* CuGdKO3 [C2/m]: r²SCAN+U, with HSE06's ε∞ maximum phonon frequency ω_max at Γ (with NAC) 679 cm-1
* manganocolumbite (Nb2MnO6): r²SCAN+U, with HSE06's ε∞ maximum phonon frequency ω_max at Γ (with NAC) 874 cm-1, maximum refractive index n over all polarization directions 2.25